First-principles data

[DFT (r2SCAN)] Al2Nb2Ti [P4/mbm, #127]: mean density of states in a window of roughly ±0.2 eV centred on EF = 0.731 states/eV per atom
[DFT (PBEsol)] CuLuSi [P63mc, #186], +3% biaxial strain parallel to (0001), zero out-of-plane strain: mean density of states in a window of roughly ±0.2 eV centred on EF = 0.179 states/eV per atom, strain energy Es = 26.25 meV atom⁻¹, average in-plane stress (tensile positive) = 7.808 GPa
[DFT (PBEsol)] CrRbSe2 [I-4m2, #119]: mean density of states in a window of roughly ±0.2 eV centred on EF = 0.489 states/eV per atom, Fermi-surface average of vF = 2.951 10⁵ m/s, spin polarization ratio near the Fermi energy = 99.98 %, Voigt–Reuss–Hill shear modulus = 14.65 GPa, Young's modulus E in the Hill approximation = 38.00 GPa, C11 = 52.32 GPa
[DFT (LDA)] Pd4Zn3Al [I4/mmm]: mean density of states in a window of roughly ±0.2 eV centred on EF = 0.325 states/eV per atom
[DFT (r2SCAN)] C2InMo4Zn [P-6m2, #187]: mean density of states in a window of roughly ±0.2 eV centred on EF = 0.521 states/eV per atom
[OFR2] Ca2PdCu [Fm-3m]: mean density of states in a window of roughly ±0.2 eV centred on EF = 0.480 states/eV per atom, Fermi-surface average of vF = 6.577 10⁵ m/s
[r²SCAN+SOC] Ge3MoSiTi [C2, #5]: mean density of states in a window of roughly ±0.2 eV centred on EF = 0.402 states/eV per atom
[DFT (r2SCAN)] Ag2In [Cmcm, #63], biaxially strained by -0.75% in the (001) plane: mean density of states in a window of roughly ±0.2 eV centred on EF = 0.269 states/eV per atom, strain energy Es = 0.681 meV atom⁻¹, average in-plane stress (tensile positive) = -0.842 GPa
[DFT (PBEsol)] WC-type NNb, +1.5% shear, axes [11-20] and [1-100]: mean density of states in a window of roughly ±0.2 eV centred on EF = 0.123 states/eV per atom, orientation-averaged ρλ product = 57.95 10⁻¹⁶ Ω m², strain energy Es = 1.418 meV atom⁻¹, σ_shear = 2.851 GPa
[LAK] Ge2HfNbSc2 [P-4m2, #115], at the lattice parameters of Sc2TiNbGe2: mean density of states in a window of roughly ±0.2 eV centred on EF = 0.677 states/eV per atom
[DFT (PBEsol)] C3SiTa4 [Pmm2, #25]: mean density of states in a window of roughly ±0.2 eV centred on EF = 0.315 states/eV per atom, Voigt–Reuss–Hill shear modulus = 87.18 GPa, Young's modulus E in the Hill approximation = 234.1 GPa, polycrystalline Poisson's ratio ν (Hill average) = 0.342, longitudinal sound velocity vl (polycrystalline) = 5.320 km s⁻¹, S-wave velocity of the polycrystalline material = 2.605 km s⁻¹
[DFT (r2SCAN)] CGe4SiSn2 [Fmm2, #42], uniaxial strain ε = +1.6% along [001]: mean density of states in a window of roughly ±0.2 eV centred on EF = 0.032 states/eV per atom, strain energy Es = 1.787 meV atom⁻¹, uniaxial stress (tension positive) = 1.653 GPa
[SCAN] As2LaPd2Sr [P-3m1, #164]: mean density of states in a window of roughly ±0.2 eV centred on EF = 0.236 states/eV per atom
[DFT (PBEsol)] Nb3Pd [Pm-3n]: mean density of states in a window of roughly ±0.2 eV centred on EF = 1.173 states/eV per atom, Voigt–Reuss–Hill shear modulus = 75.98 GPa, Young's modulus E in the Hill approximation = 202.5 GPa, C11 = 366.5 GPa, C12 = 119.6 GPa, C44 = 54.31 GPa
[DFT (r2SCAN)] ScTiO [P4/nmm]: mean density of states in a window of roughly ±0.2 eV centred on EF = 0.714 states/eV per atom
[optB86b-vdW] ordered HfIn0.5Ga0.5 [P4/mmm, #123]: mean density of states in a window of roughly ±0.2 eV centred on EF = 0.686 states/eV per atom
[DFT (PBEsol)] Cl6NbRb2 [Fm-3m, #225]: mean density of states in a window of roughly ±0.2 eV centred on EF = 1.072 states/eV per atom
[DFT (PBEsol)] CuPt4 [I4/mmm, #139]: mean density of states in a window of roughly ±0.2 eV centred on EF = 1.482 states/eV per atom
[WC] Y2CuGa [Fm-3m]: mean density of states in a window of roughly ±0.2 eV centred on EF = 0.816 states/eV per atom, Fermi-surface average of vF = 2.366 10⁵ m/s
[DFT (PBEsol)] Nb2NiTi [P4mm, #99]: mean density of states in a window of roughly ±0.2 eV centred on EF = 0.978 states/eV per atom, direction-averaged Drude plasma frequency = 3.175 eV, bare in-plane plasma frequency ωp,ab = 3.276 eV, Drude plasma energy ħω_p along the c axis = 2.965 eV, orientation-averaged ρλ product = 15.34 10⁻¹⁶ Ω m², basal-plane ρλ = 14.22 10⁻¹⁶ Ω m²
[hybrid DFT (HSE06)] HfIn2Sn [I-4m2, #119]: mean density of states in a window of roughly ±0.2 eV centred on EF = 0.312 states/eV per atom, Fermi-surface average of vF = 6.078 10⁵ m/s, Voigt–Reuss–Hill shear modulus = 34.31 GPa, Young's modulus E in the Hill approximation = 90.50 GPa, C11 = 120.6 GPa, C12 = 75.76 GPa
[optB88-vdW] RhRu2 [R32, #155]: mean density of states in a window of roughly ±0.2 eV centred on EF = 0.913 states/eV per atom
[MS1] AlCaGe2Mg [I-4m2, #119]: mean density of states in a window of roughly ±0.2 eV centred on EF = 0.316 states/eV per atom
[OFR2] L10 MnPd [P4/mmm, #123] (remark: not the ground state): mean density of states in a window of roughly ±0.2 eV centred on EF = 0.345 states/eV per atom, spin polarization ratio near the Fermi energy = -29.63 %, maximum spin magnetic moment on a single atom = 4.012 μB [observed: MnPd (CuAuI type, P4/mmm): ordered moment 4.4 μB (for Mn, 298 K, neutron diffraction)]
[MGGAC] CuSnZr [P63mc, #186], +1.5% biaxial strain parallel to (0001), zero out-of-plane strain: mean density of states in a window of roughly ±0.2 eV centred on EF = 0.344 states/eV per atom
[DFT (PBEsol)] CdPbPAs [R3m], on the lattice of CdSnPAs: mean density of states in a window of roughly ±0.2 eV centred on EF = 0.142 states/eV per atom
[r²SCAN+D3(BJ)] Cd2RuZr3 [P4/mmm, #123]: mean density of states in a window of roughly ±0.2 eV centred on EF = 0.732 states/eV per atom
[HSE06+D3(BJ)] TiVS2Se2 [P-3m1]: mean density of states in a window of roughly ±0.2 eV centred on EF = 0.106 states/eV per atom, spin polarization ratio near the Fermi energy = 2.48 %, maximum spin magnetic moment on a single atom = 1.317 μB
[r²SCAN+D3(BJ)-ATM] PtRh2 [Immm, #71]: mean density of states in a window of roughly ±0.2 eV centred on EF = 1.540 states/eV per atom, Fermi-surface average of vF = 4.145 10⁵ m/s, direction-averaged Drude plasma frequency = 8.963 eV, orientation-averaged ρλ product = 3.447 10⁻¹⁶ Ω m²
[HSE06+D3(BJ)] Nb2Se [P4/nmm, #129]: mean density of states in a window of roughly ±0.2 eV centred on EF = 0.421 states/eV per atom
[DFT (LDA)] Al3CuNiPt [P4mm, #99]: mean density of states in a window of roughly ±0.2 eV centred on EF = 0.306 states/eV per atom
[vdW-DF-cx] AgMn2Ni3 [P4/mmm, #123]: mean density of states in a window of roughly ±0.2 eV centred on EF = 0.614 states/eV per atom, spin polarization ratio near the Fermi energy = 9.55 %, maximum spin magnetic moment on a single atom = 3.284 μB